At the AM05 level, LaY2ScO6 in R3 shows an average electron effective mass of 0.92 m0.
At the GGA-PBEsol level, cubic CsCd$_{13}$ in Fm$\bar{3}$c (remark: doubtful) shows a density of states within about 0.4 eV of the Fermi energy of 0.279 states/eV per atom.